| formula | symmetry | system | functional | remark | ε$_{eng}$ at peak tensile stress [%] |
|---|---|---|---|---|---|
| cubic W | Im$\bar{3}$m, no. 229 | tensile axis ∥ [111], all other σ$_{ij}$ = 0 | DFT-r2SCAN | not checked against measurements | 25 |
| cubic Fe | Im$\bar{3}$m, no. 229 | tensile axis ∥ [100], all other σ$_{ij}$ = 0 | DFT-r2SCAN | not checked against measurements; functionals differ widely for this metal | 15 |
| rhombohedral Al$_2$O$_3$ | R$\bar{3}$c, no. 167 | corundum structure, uniaxial tension along [0001], all other stress components relaxed | DFT-PBEsol | not checked against measurements; in r2SCAN an instability sets in before the peak | 20 |
| cubic NNb | Fm$\bar{3}$m, no. 225 | tensile axis ∥ [100], all other σ$_{ij}$ = 0 | DFT-r2SCAN | not checked against measurements; in r2SCAN the structure is unstable, or nearly so, even before it's strained; earlier instabilities weren't tested | 12.5 |